Computed values

Compound  Theory  Remark  Result
single Cu adatom on Co(0001) with 0.25 ML Ni substituted into the top layer  RPBE  the added element's arrangement is assumed  adatom–Ni bond length (shortest) at the lowest-barrier diffusion transition state 2.36 Å; z_TS − z_top(clean) for the lowest-barrier hop 1.93 Å; Bader charge at the transition state of the lowest-barrier hop 0.02 e; magnitude of the adatom's Hirshfeld magnetic moment (spin only) at the easiest hop's transition state 0.05 Bohr magnetons
single Co adatom on one layer of pseudomorphic Ni on Ru(0001)  PBEsol  the added element's arrangement is assumed  adatom–Ni bond length (shortest) at the lowest-barrier diffusion transition state 2.16 Å; z_TS − z_top(clean) for the lowest-barrier hop 1.45 Å; Bader charge at the transition state of the lowest-barrier hop 0.12 e; magnitude of the adatom's Hirshfeld magnetic moment (spin only) at the easiest hop's transition state 2.17 Bohr magnetons
isolated N adatom on Ni(111)  RPBE  -  d_min(adatom–Ni) at the lowest-energy adsorption site 1.76 Å; vertical adatom height in the most favourable adsorption site, referenced to the clean surface's outermost atom 1.08 Å; Bader charge at the lowest-energy site -0.82 e; absolute value of the Hirshfeld-projected spin moment on the adatom, most stable site 0.02 Bohr magnetons; hcp versus fcc hollow energy difference, hcp minus fcc 0.036 eV
a single Rh adatom on Rh(111) with Ni in a quarter of its top layer  PBEsol  functionals disagree on its spin; the added element's arrangement is assumed  d_min(adatom–Ni) at the lowest-energy adsorption site 2.32 Å; vertical adatom height in the most favourable adsorption site, referenced to the clean surface's outermost atom 1.60 Å; Bader charge at the lowest-energy site -0.04 e; absolute value of the Hirshfeld-projected spin moment on the adatom, most stable site 0.44 Bohr magnetons
a single Al adatom on bare NiAl(110)  r2SCAN+rVV10  -  d_min(adatom–Ni) at the lowest-energy adsorption site 2.34 Å; vertical adatom height in the most favourable adsorption site, referenced to the clean surface's outermost atom 1.74 Å; Bader charge at the lowest-energy site 0.82 e; absolute value of the Hirshfeld-projected spin moment on the adatom, most stable site 0.28 Bohr magnetons
single Ru adatom on one layer of pseudomorphic Ni on Cu(100)  PBEsol  the added element's arrangement is assumed  adatom–Ni bond length (shortest) at the lowest-barrier diffusion transition state 2.19 Å; z_TS − z_top(clean) for the lowest-barrier hop 1.45 Å; Bader charge at the transition state of the lowest-barrier hop 0.07 e; magnitude of the adatom's Hirshfeld magnetic moment (spin only) at the easiest hop's transition state 2.20 Bohr magnetons